Calculations on monoclinic (P21/c) ZrO2 with Tb on 18.8% of the cation sites and compensating vacancies on 4.69% of the O sites (stress-free, one quasi-random Zr26Tb6O61 cell) with r2SCAN+rVV10 yield a cell angle beta of 98.3 ° and a V/N_cation of 36.14 Å3.